rutile niobium dioxide by r2SCAN -> elastic constant C33 361.8 GPa, elastic constant C44 96.77 GPa, Poisson's ratio (Hill average) 0.323, longitudinal speed of sound in a polycrystal 8.220 km/s, transverse speed of sound in a polycrystal 4.200 km/s, elastic Debye temperature 615.8 K [measured: NbO2 (low-temperature phase (distorted rutile), I41/a): Debye temperature = 596 K (from elastic constants); NbO2 (tetragonal, I41/a): Poisson's ratio = 0.318 (298 K, Hill average from single-crystal constants, ultrasonic pulse), longitudinal speed of sound = 7.832 km/s (296 K, Hill average from single-crystal constants, ultrasonic pulse), transverse speed of sound = 4.041 km/s (296 K, Hill average from single-crystal constants, ultrasonic pulse)]
Pb₂GeSiO₈ (Cmm2, No. 35), lattice fixed to that of Sn₂GeSiO₈ by B3LYP -> calculated smallest direct gap 2.454 eV
InGaN2 (P3m1), +3% biaxial strain in the (11-20) plane, other dimensions held by AM05 -> energy relative to the unstrained cell 24.03 meV/atom, mean in-plane stress, positive in tension 8.830 GPa
LuGaO3 (P3m1), -1.2% biaxial strain in the (0001) plane by RPBE+D3 -> energy relative to the unstrained cell 3.398 meV/atom, mean in-plane stress, positive in tension -3.507 GPa
TiSiC₂ (R3m, No. 160), under biaxial strain of +2% in the (0001) plane, other dimensions fixed by PBEsol (remark: without LO-TO splitting) -> highest zone-center phonon frequency 724 cm⁻¹
CoRhNi (P3m1, No. 156) by PBEsol (remark: doubtful) -> calculated band gap 0.00 eV
NiZr (R3̄m, No. 166), pressurized to 7.5 GPa by PET-MAD-S 1.6 (machine-learned potential) -> enthalpy relative to the P4/nmm structure 171.1 meV/atom
InGaAl2N4 (I-42m), +4.5% shear strain between [100] and [001] by PBE -> energy relative to the unstrained cell 10.19 meV/atom, shear stress 5.989 GPa
TiNbC2 (R-3m), +3.6% shear strain between [1-100] and [11-20] by PBEsol -> density of states within about 0.2 eV of the Fermi level 0.320 states/eV per atom, mean Fermi velocity 6.035 10⁵ m/s, energy relative to the unstrained cell 9.283 meV/atom, shear stress 7.860 GPa
cuprite cuprous oxide by HSE06 -> calculated smallest direct gap 2.133 eV [measured: band gap = 2.17 eV (cuprite)]
GeZr₂O₆ (C222, No. 21) by PBE -> lowest optical phonon at the zone centre (negative if imaginary) -36.36 cm⁻¹
Co₃Ti₃Ge₂Si (P6̄, No. 174), uniaxially strained by +1.2% along [11̄00] by PBEsol -> density of states within about 0.2 eV of the Fermi level 0.793 states/eV per atom, energy relative to the unstrained cell 1.364 meV/atom, uniaxial stress, positive in tension 2.713 GPa